Computed values

compound & system & method & remark & result \\
\hline
gas-phase reaction CH3CHCCCH2 → CH2CCCCH2 + H2 & - & CCSD(T)//PBE0-D3(BJ) & not checked against measurements & reaction enthalpy at 298 K 158.5 kJ/mol \\
pristine Mo(110) slab & band of the in-plane vibration of H bonded to three Mo (mixed with the up-and-down vibration of H bonded to three Mo; 2 modes per cell) at the reacting site after the step EtSH → SEt* + H* (EtSH dissociates at a bond to H), 1.1 nm² per periodic cell & PBEsol & such values missed their lab check in r2SCAN+rVV10; the product may have lower forms & harmonic wavenumber (intensity-weighted mean) 771 cm-1 \\